DFT results

Crystal	Case	Method	Remark	Result
elementary step *SiOC(CH₃)(CHC(CH₃)(O)) → *acac + *Si over Ru(101̄1)	acac: acetylacetonate	rev-vdW-DF2	not checked against measurements	ΔE_rxn (species adsorbed separately) -0.49 eV
reaction MoCp2Cl2* + Si(CH3)3* → MoCp2Cl* + SiCl(CH3)3* on Mo(110)	-	rev-vdW-DF2	this method puts whole depositions too far uphill	ΔE_rxn (species adsorbed separately) -1.66 eV
CH₂CH(C)O* + O* → CHCH(C)O* + OH* step on the (211) surface of Rh	-	rev-vdW-DF2	not checked against measurements	ΔE_rxn (species adsorbed separately) 0.10 eV
non-crystalline SiO₂ with 4.1 surface OH per nm²	reaction O-H* + (O)2AlCl* → (O)3Al* + HCl (later ligand exchange; following O-H* + AlCl3 → O-AlCl2* + HCl and then O-H* + O-AlCl2* → (O)2AlCl* + HCl; the grafted Al is bonded to two O and one OH of the surface), 1.45 nm² cell	ωB97M-V//r2SCAN+rVV10	not checked against measurements; one patch of a glass that a learned potential made	energy of reaction to the separated products 1.44 eV; ΔE_rxn (separated products, best site found) 1.36 eV; ΔE_rxn (adsorbed products, before desorption) 1.02 eV; product desorption energy 0.42 eV